{"compound": "bare W(110)", "system": "surface W atom (bonded to 10 W, and to Si of the adsorbate; level with the adsorbate-free surface's top heavy atom) beside reacted Si2Cl6 (split into ClSi (on W), Cl2Si (on W) and 3 × Cl (on W)), coverage 0.88 per nm²", "method": "r²SCAN on r²SCAN+rVV10 geometries", "remark": "other products may be lower", "Bader charge of W (ground state) [e]": 0.00, "Bader charge of W (with the core hole, counting its charge) [e]": -0.65}